DFT results

formula & symmetry & system & method & remark & result \\
\hline
thiophene adsorbed on bare TiN(100) & - & coverage 0.86 × 10¹⁴ cm⁻², molecular state & rev-vdW-DF2 & the same calculation in r2SCAN+rVV10 missed its lab check & adsorption energy (negative if bound) -0.90 eV \\
gaseous Y(tBu)Cl2 & - & name: (tert-butyl)dichloroyttrium & r²SCAN-D4//ωB97X-D3(BJ) & not checked against measurements & vertical ionization energy 7.78 eV; adiabatic ionization energy 7.02 eV; vertical electron affinity 0.83 eV; adiabatic electron affinity 1.20 eV; anion vertical detachment energy 1.29 eV \\
wurtzite GaN alloyed with Sc at 33.3% of the cation sites & - & Ga$_{32}$Sc$_{16}$N$_{48}$ SQS (one configuration), (0001) film strained biaxially by -1%, homogeneous +P to -P or reverse switching through the layered hexagonal structure & LDA & the same calculation in r2SCAN+rVV10 missed its lab check; real films switch at far lower fields & intrinsic coercive field from the path's steepest slope (forward) 28.5 MV/cm; intrinsic coercive field from the path's steepest slope (backward) 28.5 MV/cm \\
(0001) surface of AlN with three quarters of the outermost aluminum atoms bonded to OH and the remainder to H$_{2}$O & - & band of the O-H stretch of hydrogen-bonded OH2 bonded to Al (the 4th highest in wavenumber of 6 such; one mode per cell), supercell cross-section 1.0 nm² & r²SCAN+rVV10 & the slab has an unscreened polarization field; noisy force constants & harmonic wavenumber 2809 cm-1; harmonic wavenumber with D in place of H 2056 cm-1 \\
anion-substituted rock-salt AlN with O on 6.25% of the anion sublattice and compensating vacancies on 2.08% of the cation sublattice & - & no external stress, supercell composition Al$_{47}$N$_{45}$O$_{3}$ & r²SCAN & not checked against measurements & lattice constant a 4.035 Å \\
phosphosilicate glass with one P to eight Si (modelled as Si32P4O74) & - & reaction P-O + HF → P-F + H-O of one molecule with one P-O bond, at one 1.55 Å bond picked as typical, with the attacked P bonded to 4 O, and the leaving O to 1 P and 1 Si at an angle of 147° to the bond & r²SCAN+rVV10 & not checked against measurements; the glass is a bond-switching model & energy of the molecule beside the bond before it reacts (relative to the free gas and the empty glass) -0.67 eV \\
pair of bare W(110) and, as its reference, amorphous SiO$_{2}$ with 4.1 OH/nm² & - & initial uptake of trimethylaluminium after the inhibitor (dimethylamino)trimethylsilane (100 Pa; a layer with a one-molecule gap in each cell wherever it stays), 10 Pa precursor partial pressure & transition-state theory on rev-vdW-DF2//r²SCAN+rVV10 (no better than guessing on published processes) & this method missed its lab check on sticking probabilities; first steps on ideal surfaces, not a film's selectivity; one patch of a glass that a learned potential made; the slab has a lower form; this approach missed its lab check on selectivity; uptake on SiO2 is rough; uptake on W(110) may be too high & log10 of the uptake rate on W(110) over that on SiO2 (150 °C) 5.2; log10 of the uptake rate on W(110) over that on SiO2 (250 °C) 5.4 \\
single F-for-O substitution in an amorphous InGaZnO$_{4}$ model obtained by cooling at 3 K ps⁻¹ & - & O site, original bond lengths 1.97 Å (Zn) and 2.10, 2.27, 2.45 Å (In), Fermi energy at the CBM, relative to ½F$_{2}$ and ½O$_{2}$ & HSE & a learned potential made the glass; not checked against measurements; one site in one model; includes a lasting rearrangement of the glass & formation energy (charge -1) -0.30 eV \\
aqueous [Ti(C4H3O6)(OH)3(H2O)]²⁻ & - & octahedral, singlet, ligand bound by 1 alcohol O and 1 carboxyl O, protonated at alcohol O; ligand, in any protonation state: L-tartrate & ωB97M-V/SMD//B3LYP-D4 with 12 explicit outer waters & - & total intrinsic atomic orbital charge on the outer waters -0.47 e \\
clean Si(001)-(2×1) capped with a single atomic layer of Ge & - & reaction C (adatom) + Ge (top layer) → C (top layer) + Ge (adatom) (an adatom's exchange into the top layer), periodic surface cell, 2.36 nm² & rev-vdW-DF2//r²SCAN+rVV10 & not checked against measurements & reaction energy -1.22 eV; reaction energy (to the product, at the best site found) -1.42 eV \\
W adatom on free-standing monolayer 2H-MoSe$_{2}$ & - & - & HSE & the same atoms are lower as another defect; not checked against measurements & binding energy of the free neutral atom to the sheet (positive if bound) 1.66 eV \\
gaseous GeCp(OH) & - & name: (cyclopentadienyl)(hydroxo)germanium & ωB97X-D3(BJ) & - & zero-point energy 2.657 eV \\
acid–base equilibrium [Ru(H$_{2}$O)$_{6}$]²⁺ ⇌ H⁺ + [Ru(OH)(H$_{2}$O)$_{5}$]⁺ in aqueous medium & - & - & r²SCAN-D4/SMD//B3LYP-D4 with 12 explicit outer waters & the same calculation in ωB97M-V/SMD missed its lab check; the method's mean absolute error on like measurements is 2.6 log units; a structure keeps a stray imaginary mode & pKa at 25 °C 5.5 \\
bare Cu(111) & - & tricarbonyl(2,3-dimethylbutadiene)ruthenium adsorbed on a full inhibitor layer of butylphosphonic acid (bound by BuPO3H2 → PC4H10O3* + ½ H2; 5.4 per nm²), 1.48 nm² cell, gas at 10 Pa & transition-state theory on rev-vdW-DF2//r²SCAN+rVV10 & not checked against measurements; with estimated vibrations & log10 of the equilibrium fractional coverage by the intact molecule, ignoring reactions (250 °C) -11.7 \\
gas-phase dissociation GaH2(OSiMe3)⁺ → GaH(OSiMe3) + H⁺ & - & - & ωB97M-V//ωB97X-D3(BJ) & not checked against measurements & dissociation energy at 0 K 7.86 eV \\
aqueous equilibrium [Ru(H2O)6]³⁺ + C6H5O7³⁻ ⇌ [Ru(C6H5O7)(H2O)3] + 3 H2O & - & ligand, in any protonation state: citrate & PBE0-D3(BJ)/SMD//B3LYP-D4 with 12 explicit outer waters & the same calculation in ωB97M-V/SMD missed its lab check; the method's mean absolute error on like measurements is 2.2 log units & log10 of the binding constant at 25 °C 22.5 \\
tetragonal zirconium dioxide & - & P$_{\mathrm{O}}$ & G₀W₀@r²SCAN + r²SCAN relaxation energies & the host's gap may be too narrow; not converged with the cell's size; not checked against measurements & transition level above valence band (+1/-1) 3.78 eV \\
beta-Ga2O3 & C2/m & Ba on Ga's site, on the 4i site with 4 O neighbours at a mean 1.85 Å, in the growth that favours it most, with chemical potentials relative to the elements of -5.81 eV for Ba and -3.57 eV for Ga & r²SCAN with HSE06 band edges & not converged with the cell's size; not checked against measurements & formation energy with Fermi level at valence band top (charge +2) 2.73 eV; formation energy with Fermi level at valence band top (charge +1) 4.86 eV; formation energy with Fermi level at valence band top (charge -1) 7.57 eV; formation energy with Fermi level in mid gap 5.48 eV \\
clean (0001) face of Al$_{2}$O$_{3}$ in the alpha phase & - & F atom (bonded to Cl, and to Al of the surface) of intact adsorbed ClF3, surface coverage 0.73 nm⁻² & HSE06 ΔSCF on r²SCAN+rVV10 geometries & its lab check passed, but had no case like this; at best metastable, as a reacted form is lower; less sure, as electrons probably drifted into a level that the hole pulls down & core-level F 1s binding energy (from the vacuum level of the adsorbate-free surface, calibrated to one measured line) 691.45 eV \\
GaN & P63mc & ordered alloy with Al on 1 of 6 Ga sites, wurtzite structure, neutral Ga5AlN6 cell of symmetry P31m, in tension along [0001], other stresses relaxed & r²SCAN & - & shortest Ga-N distance (among the unstrained crystal's neighbours, at the highest stress) 1.95 Å; longest Ga-N distance (among the unstrained crystal's neighbours, at the highest stress) 2.23 Å; shortest Al-N distance (among the unstrained crystal's neighbours, at the highest stress) 1.9 Å; longest Al-N distance (among the unstrained crystal's neighbours, at the highest stress) 2.12 Å \\
theta-copper dialuminide & No. 140 & Cr$_{\mathrm{Cu}}$ & RPBE & not checked against measurements & relaxation volume 3.1 Å³; local moment on the solute 2.1 μB; change in the total moment from the defect 2.5 μB; slope of the formation energy with tensile biaxial strain in the (001) plane -45 meV/%; slope of the formation energy with tensile strain under uniaxial stress along [100] -14 meV/% \\
In-Ga-Zn oxide (amorphous, 1:3:2 metal atomic ratio) & - & O atom (bonded to 4 Zn at 1.91 to 2.01 Å), no defects, quench #5 & r²SCAN with semicore states & such values missed their lab check; a learned potential made the glass & quadrupole coupling C_Q of ¹⁷O 1.86 MHz \\
sp²-bonded amorphous phase of BN & - & one NH3 molecule & transition-state theory on rev-vdW-DF2 on r²SCAN+rVV10 geometries & not checked against measurements; the glass is a bond-switching model; for the intact gas, which may also react with the glass; uncertain by an order of magnitude or more; a real film may be far more permeable; in some cells a lower path may be missing, or the barrier is only a lower bound for its path, or one of the path's saddles is unconfirmed, so the barrier may be too low & log10 of the permeability in mol/(m s Pa) (dilute gas, 200 °C, median over 5 cells) -42.3; log10 of the permeability in mol/(m s Pa) (dilute gas, 400 °C, median over 5 cells) -34.5 \\
bixbyite indium(III) oxide & No. 206 & Al$_{\mathrm{In}}$, charge +1, spin 1/2, on the In site with 6 O at a mean 2.19 Å, about C2 symmetry, nucleus: In with 6 O at 2.12 to 2.34 Å, 2.34 Å from the atom with the most spin, mean of 2 alike & HSE & the isotropic part lacks core polarization & isotropic ¹¹⁵In hyperfine coupling a -35.8 MHz; axial ¹¹⁵In hyperfine coupling b (A∥ = a + 2b) -1.49 MHz \\